Mo1 O7 Te1 Zn2 [P21, no. 4] | r²SCAN | frequency of the highest phonon mode 945 cm⁻¹ | highest long-wavelength LO phonon frequency ω_LO 942 cm⁻¹ | DOS-weighted average phonon frequency ω_av 349 cm⁻¹ | θ_D (from mean phonon frequency) 669 K | largest gap in the vibrational density of states (VDOS) 109 cm⁻¹ | zero-point energy (ZPE) 64.9 meV atom⁻¹
Bi5Al3Cl12 [R-3c] | r2SCAN and r2SCAN+rVV10 | static k value 11.5
half-Heusler ZrNiBi | r²SCAN | phonon energy at 50% accumulation of the 77 K electrical resistivity 9.0 meV
rock-salt TmP | HSE | equilibrium electron-hole pair density of the undoped crystal at 300 K 2.4e+20 cm^-3 | equilibrium electron-hole pair density of the undoped crystal at 600 K 2.5e+20 cm^-3 | equilibrium electron-hole pair density of the undoped crystal at 900 K 2.8e+20 cm^-3
Ba4Sn3O10 [I4/mmm] | r²SCAN | specific heat capacity at 300 K 0.339 J g⁻¹ K⁻¹
Ge2 La1 Rh1 [Cmcm, no. 63] | r²SCAN | mean linear thermal expansivity at 1000 K 10.6 ppm/°C | mean linear thermal expansivity at 1300 K 10.6 ppm/°C
Cu4 O5 Pt1 [P2/m, no. 10], at 300 K | r²SCAN | frequency ω at which the normalized cumulative κ_L of 100 nm grains reaches 50% 88 cm⁻¹ | frequency ω at which the normalized cumulative κ_L of 100 nm grains reaches 90% 203 cm⁻¹
As4 Si1 Sn1 Zn2 [I-42m, no. 121] | r²SCAN | hole Fröhlich parameter α_h 0.117 | hole polaron binding energy 3.6 meV | hole polaron effective mass 0.29 m0 | mean longitudinal optical phonon energy 31 meV